Calculated properties

the reaction SiHF3* → SiF3* + H* on Mo(110) by harmonic transition-state theory on rev-vdW-DF2 (remark: this method missed its lab check on barriers; it probably has a faster way to split; no saddle, as the path falls straight to the products) → 200 °C forward rate constant, log10(k/s⁻¹) 12.2, 300 °C forward rate constant, log10(k/s⁻¹) 12.2, 400 °C forward rate constant, log10(k/s⁻¹) 12.2, log₁₀(k_−1/s⁻¹), reverse step, per site with θ = 1 for each reacting adsorbate, T = 300 °C -1.0, log10 of the fraction of gas-phase collisions with the surface that lead to reaction at 300 °C -1.3
step in which adsorbed CH3C(CH)C(CH3)CHO and adsorbed O react to give adsorbed CH3C(C)C(CH3)CHO and adsorbed OH on Ru(10-15) by harmonic transition-state theory on RPBE//rev-vdW-DF2 → log₁₀(k1/s⁻¹), forward step, per site with θ = 1 for each adsorbed reactant, T = 200 °C 2.2, log₁₀(k1/s⁻¹), forward step, per site with θ = 1 for each adsorbed reactant, T = 300 °C 4.2, log₁₀(k1/s⁻¹), forward step, per site with θ = 1 for each adsorbed reactant, T = 400 °C 5.6, log₁₀(k_−1/s⁻¹), reverse step, per site with θ = 1 for each reacting adsorbate, T = 300 °C -0.5
CH2CHCHC* → CHCHCHC* + H* on Rh(211) by harmonic transition-state theory on RPBE//rev-vdW-DF2 → 200 °C forward rate constant, log10(k/s⁻¹) 5.9, 300 °C forward rate constant, log10(k/s⁻¹) 7.1, 400 °C forward rate constant, log10(k/s⁻¹) 8.0, log₁₀(k_−1/s⁻¹), reverse step, per site with θ = 1 for each reacting adsorbate, T = 300 °C 7.4